Q: What does RPA@PBEsol//r2SCAN+rVV10 give for the reaction HF(g) → HF(surface, split or whole) on rearranged form of bare monoclinic HfO2(001), after adsorbing 11.4 HF per nm² (1.05 nm² cell) (remark: not checked against measurements; a rebuilt layer, which a real surface needn't reach)?
A: The coverage-averaged reaction energy, 0 → this coverage is -1.61 eV.

Q: What does rev-vdW-DF2//r2SCAN+rVV10 give for the reaction HBr(g) → Br(surface) + 1/2 H2(g) on bare buckled-dimer Si(100), p(2×2) cell, following bromine adsorption to 1.7 × 10¹⁴ cm⁻² (1.18 nm² surface cell) (remark: r2SCAN+rVV10 missed its lab check on metals)?
A: The coverage-averaged reaction energy, 0 → this coverage is -1.81 eV.

Task: estimate the RPBE//r2SCAN+rVV10 result for the reaction 1/2 H2(g) → H(surface) on Al(111) slab, initially bare, with H surface coverage of 7.3 atoms per square nanometre (0.83 nm² surface cell) (remark: r2SCAN+rVV10 missed its lab check; a rebuilt layer, which a real surface needn't reach).
Answer: coverage-averaged reaction energy, 0 → this coverage 0.20 eV and average reaction energy from 4.8 per nm² to this coverage 0.08 eV

Task: estimate the RPA@PBEsol//r2SCAN+rVV10 result for the reaction HF(g) → HF(surface, split or whole) on HF-dosed SiO<sub>2</sub> (0001) surface (α-quartz, initially 9.7 geminal Si-OH per nm²) after adsorption of 4.2 HF per nm² (1.44 nm² surface cell) (remark: not checked against measurements; a rebuilt layer, which a real surface needn't reach).
Answer: coverage-averaged reaction energy, 0 → this coverage -0.64 eV